First-principles data

reaction Rh(cod)(Cp)* → Rh(cod)* + (Cp)* on Rh(211) precovered with 1.1 (Cp) per nm², 1.78 nm² cell, cod: 1,5-cyclooctadiene by r2SCAN+rVV10//rev-vdW-DF2 (remark: the same calculation in rev-vdW-DF2 missed its lab check on clean surfaces' barriers; the slab's lower magnetic state isn't used) -> saddle-point energy with respect to the gaseous reactant -3.00 eV, transition-state destabilisation relative to the clean surface, both energies referenced to the gas (positive = less stable) 0.46 eV
reaction MoHCp(CO)3* → MoCp(CO)3* + H* on Mo(110) precovered with 9.1 CO per nm², 1.75 nm² cell by RPBE//rev-vdW-DF2 (remark: any barrier to entering the layer is left out) -> saddle-point energy with respect to the gaseous reactant -0.53 eV
reaction (CH3)2NNH2* → N(CH3)2* + NH2* on Ru(0001) precovered with 1.3 cod per nm², 1.59 nm² cell, cod: 1,5-cyclooctadiene by r2SCAN+rVV10//rev-vdW-DF2 (remark: the same calculation in rev-vdW-DF2 missed its lab check on clean surfaces' barriers; any barrier to entering the layer is left out) -> saddle-point energy with respect to the gaseous reactant -1.25 eV